Calculated properties

Within PBEsol + Boltzmann transport with a constant relaxation time, L12 ZrIr₃ (r2SCAN-relaxed structure) (remark: the same calculation in r2SCAN missed its lab check on Hall coefficients for a constant mean free path) is found to have an ordinary weak-field Hall coefficient at 295 K (negative if electron-like) of 2.03 ×10⁻¹⁰ m³/C.
An In atom (neighbours O at 2.12, 2.12, 2.13, 2.19, 2.49 and 2.52 Å; nearest metal Zn at 3.00 Å; 4.62 Å from the defect) at an O vacancy (charge +1; the missing O was bonded to 2 In and 1 Ga; nearest metals In at 2.0 Å, Ga at 2.0 Å, In at 2.1 Å, Ga at 3.3 Å and Zn at 3.5 Å) in amorphous InGaZnO4 (cooled at 3 K/ps) was studied in LAK on r2SCAN geometries (remark: not checked against measurements; a learned potential made the glass; it may ionize in a larger cell; the isotropic part lacks core polarization; this form is never the stable one in HSE06), where its isotropic ¹¹⁵In hyperfine coupling equals 73.6 MHz, its principal ¹¹⁵In hyperfine value (smallest in size) equals 72.0 MHz, its principal ¹¹⁵In hyperfine value (middle in size) equals 72.2 MHz and its principal ¹¹⁵In hyperfine value (largest in size) equals 76.6 MHz.
polar o-Hf₀.₅Zr₀.₅O₂ with 6.25% of the cations replaced by Sc and 1.56% of the O sites left vacant as compensation (film orientation (111), biaxial strain +3%, one Hf₁₅Zr₁₅Sc₂O₆₃ SQS, switching path: uniform, via tetragonal) was studied in PBEsol (remark: the same calculation in r2SCAN+rVV10 missed its lab check; real films switch at far lower fields), where its intrinsic coercive field from the path's steepest slope (forward) equals 4.6 MV/cm and its intrinsic coercive field from the path's steepest slope (backward) equals 4.5 MV/cm.
A C atom (in CF2; bonded to 2 F, and to O and Si of the surface) of reacted CF2 (turned into CHF2O (with OH from the slab, on Si)) on α-cristobalite SiO₂(101) surface with 4.9 single silanol groups per nm² (adsorption density 0.61 nm⁻²) was studied in HSE06 ΔSCF on r2SCAN+rVV10 geometries (remark: not checked against measurements; other products may be lower), where its core-level C 1s binding-energy shift (relative to C bonded to 2 F in gaseous CF2) equals -2.34 eV.
Si–Si bond cleavage by water in the Si cluster model SiH₂(OH)-SiF₃ in the aqueous phase (model with 3 extra explicit waters, reacting associatively in pure water) was studied in PBE0-D3(BJ)/SMD//B3LYP-D4 (remark: this method missed its lab check; in ωB97M-V/SMD it lies below a neighboring minimum, so is no barrier from that side; the vibrations don't confirm a saddle), where its Gibbs energy of the first transition state relative to the separated reactants (Si-O forms, 25 °C) equals 26.0 kJ/mol.
Within transition-state theory on rev-vdW-DF2//r2SCAN+rVV10, tricarbonyl(trimethylenemethane)ruthenium adsorbed on a full inhibitor layer of HCOOH (bound by HCOOH → CHO2* + ½ H2; 7.6 per nm²), less one molecule per cell, on clean ruthenium (0001) surface (1.57 nm² slab cell, gas phase at 10 Pa) (remark: not checked against measurements; the inhibitors move aside, over an unknown barrier; with estimated vibrations) is found to have a log10 of the equilibrium fractional coverage by the intact molecule, ignoring reactions (250 °C) of -8.6.
A native O interstitial neighboring a native O interstitial in hexagonal La₂O₃ in P3̄m1 (ground-state configuration in each charge state) was studied in r2SCAN (remark: not checked against measurements), where its relaxation volume (charge -2, Fermi level at the valence band top) equals 22.7 Å³, its relaxation volume (charge -2, Fermi level at the conduction band bottom) equals 22.1 Å³, its slope of the formation energy with tensile biaxial strain in the (001) plane (charge -2, Fermi level at the valence band top) equals -298 meV/%, its slope of the formation energy with tensile strain under uniaxial stress along [100] (charge -2, Fermi level at the valence band top, minimum over orientations) equals -76 meV/% and its slope of the formation energy with tensile strain under uniaxial stress along [100] (charge -2, Fermi level at the valence band top, maximum over orientations) equals -47 meV/%.
O-site vacancy in amorphous quaternary In–Ga–Zn–O, In:Ga:Zn = 5:1:3 (168-atom cell, configuration 3, Fermi energy at the conduction band edge, ½O₂ reference) was studied in r2SCAN (remark: a learned potential made the glass; not checked against measurements), where its formation energy at the most stable site (charge +2) equals 1.27 eV and its formation energy at the most stable site (charge 0) equals 2.92 eV.
Within HISS, interstitial Ir in corundum (Al₂O₃) (total magnetic moment 0 μB for q = +3 and 1 μB for q = +2, metastable configuration at q = +2) (remark: the same atoms are lower as another defect; this method missed its lab check) is found to have a transition level above valence band (+3/+2) of 5.28 eV and a transition level below conduction band (+3/+2) of 4.16 eV.
the gas-phase ion-pair formation e⁻ + BH(NMe3) → BH⁻ + NMe3⁺ + e⁻ was studied in CCSD(T)//ωB97X-D3(BJ) (remark: not checked against measurements; a ground state's spin is unsure), where its thermochemical threshold energy at 0 K equals 8.77 eV.
Within rev-vdW-DF2, cyclo-C(CH₂)CCHCHCH adsorbed on the Al/Sc-terminated Al₃Sc(111) surface (remark: this method missed its lab check) is found to have a formation energy (against CH4(g) and H2(g)) of 5.87 eV.
a 5-layer stack of BN in Ab Ca Bc Cb Bc stacking (sites lettered from the bottom, anions in capitals) was studied in r2SCAN+rVV10 (remark: not checked against measurements), where its valence band maximum relative to the vacuum above (at 0.93 of the way from Γ to K) equals -6.091 eV, its share of the valence band maximum on layer 1 from the bottom equals 0.00 %, its share of the valence band maximum on layer 2 from the bottom equals 1 %, its share of the valence band maximum on layer 3 from the bottom equals 21 %, its share of the valence band maximum on layer 4 from the bottom equals 44 % and its share of the valence band maximum on layer 5 from the bottom equals 34 %.
cubic ZrCu₂Cd in Fm3̄m was studied in PBEsol + Boltzmann transport with electron-phonon scattering (remark: the same calculation in r2SCAN missed its lab check on Hall coefficients for a constant mean free path), where its ordinary weak-field Hall coefficient at 295 K (negative if electron-like) equals 1.77 ×10⁻¹⁰ m³/C and its phonon-limited Hall mobility at 295 K equals 11 cm²/(V s).
gaseous RuMeCl2⁺ (triplet, cation of: dichloro(methyl)ruthenium) was studied in ωB97X-D3(BJ) (remark: a ground state's spin is unsure), where its zero-point energy equals 1.048 eV, its lowest harmonic wavenumber equals 96 cm-1 and its highest harmonic wavenumber equals 3215 cm-1.
Within r2SCAN + a Boltzmann size-effect model, A15 Mo3Ge in Pm-3n ((111) top surface, current in that plane and perpendicular to [10-1], single crystal with fully diffuse surfaces) (remark: not checked against measurements; its bulk resistivity comes from a calculation that missed its lab check) is found to have a square-wire resistivity at 295 K (5 nm wide) of 32.6 μΩ cm, a square-wire resistivity at 295 K (10 nm wide) of 23.5 μΩ cm and a square-wire resistivity at 295 K (20 nm wide) of 19.1 μΩ cm.
Within RPBE, Nb on the Al site in theta-CuAl₂ in I4/mcm (remark: not checked against measurements) is found to have a relaxation volume of 0.3 Å³, a slope of the formation energy with tensile biaxial strain in the (001) plane of 33 meV/% and a slope of the formation energy with tensile strain under uniaxial stress along [100] of 11 meV/%.